Calculated properties

With PBEsol ΔSCF on r²SCAN+rVV10 geometries, we obtain for a C atom (in C4H10Ga; bonded to 3 H and C; one of 2 alike) of reacted GaEt3 (split into C4H10Ga (on O) and C2H5 (on Si)) on SiO2 (amorphous, dried, strained and exposed Si, free OH: 1.4/nm²) (adsorption density 0.69 nm⁻²) (remark: not checked against measurements; one small patch, and a learned potential made the glass; the surface is metastable, as it has a lower form; other products may be lower) a core-level C 1s binding-energy shift (relative to C bonded to 3 H and C in gaseous GaEt3) of -0.10 eV.